(010) LiPbF₃ surface (No. 38) by DFT (r2SCAN) => IP 7.74 eV
(0001) TlYTe₂ surface (No. 164) by r2SCAN+rVV10 => IP 3.98 eV
ScPS4 (C2/m), (001) surface by r2SCAN+rVV10 => IP 6.63 eV
(112̄0) BaGaSiH surface (No. 156) by r2SCAN+rVV10 => IP 3.64 eV
lithium metasilicate (Li₂SiO₃) (No. 36), (100) surface plane by DFT (r2SCAN) => IP 6.17 eV
(0001) layered LiRhO₂ surface by r2SCAN+rVV10 => IP 2.77 eV
(011̄2) LaAuO₂ surface (No. 166) by DFT (r2SCAN) => IP 4.82 eV
(001) KCoO₂ surface (No. 129) by r2SCAN+rVV10 => IP 2.99 eV
(101) Lu₂CdS₄ surface (No. 62) by r2SCAN+rVV10 => IP 5.37 eV
(100) rock-salt magnesium oxide surface by DFT (r2SCAN) => IP 5.44 eV [observed: ionisation energy = 6.7 eV (rock-salt, (100) face)]
(001) PoOCl₂ surface (No. 11) by r2SCAN+rVV10 => IP 8.20 eV
(101̄0) LaHTe surface (No. 194) by r2SCAN+rVV10 => IP 5.10 eV
monoclinic GaTe (C2/m), (20-1) surface by r2SCAN+rVV10 => IP 5.17 eV [observed: GaTe (C2/m): ionisation energy = 4.95 eV]
BeCN2 (Cmc21), (110) surface by r2SCAN+rVV10 => IP 5.92 eV
(010) PbHfO₄ surface (No. 13) by r2SCAN+rVV10 => IP 7.31 eV
(101̄4) ilmenite-type magnesium titanate surface by DFT (r2SCAN) => IP 7.20 eV